Calculated properties

At the SCAN level, the neutral germanium vacancy (V_Ge) (site 4 of 6) in Sn₅SiGe₆ [P3m1, #156] (36-atom supercell, referenced to the pure elements) (remark: doubtful: it includes the strain energy of another functional's geometry) shows a defect formation energy of 1.2 eV.